Q: What does r2SCAN+rVV10 give for a Hf atom (in HHfI2O; bonded to O and 2 I, and to 2 O of the surface) of the adsorbed product of the step O-HfI3* + H2O → O-HfI2(OH)* + HI (earlier: HfI4 binds at O-H and loses I as HI) on (101) surface of α-cristobalite SiO₂ with a single-silanol density of 4.9 nm⁻² (0.61 nm⁻² coverage) (remark: the product may have lower forms)?
A: The bond length Hf-O is 1.97 Å, the shortest bond length Hf-I is 2.72 Å, the longest bond length Hf-I is 2.79 Å, the shortest bond length Hf-O (to the surface) is 1.92 Å, the longest bond length Hf-O (to the surface) is 2.31 Å and the height above the adsorbate-free surface's top heavy atom is 1.2 Å.